Simulation summary

* bare Ru(0001) surface relative to amorphous Ta₂O₅ with 4.7 OH nm⁻², initial uptake of bis(ethylcyclopentadienyl)ruthenium after the inhibitor aniline (100 Pa; a full layer wherever it stays), precursor gas at 10 Pa: transition-state theory on r2SCAN+rVV10 (no better than guessing on published processes) (remark: this method missed its lab check on sticking probabilities; first steps on ideal surfaces, not a film's selectivity; one patch of a glass that a learned potential made; the limits are for a further step that takes 1 s or no time; the slab has a lower form; this approach missed its lab check on selectivity; uptake on Ru(0001) may be too high; uptake on Ta2O5 is rough) lower limit of log10 of the uptake-rate ratio Ru(0001)/Ta₂O₅ at 150 °C 0.0, maximum log10 ratio of uptake rates, Ru(0001) over Ta₂O₅, at 150 °C (upper bound) 10.2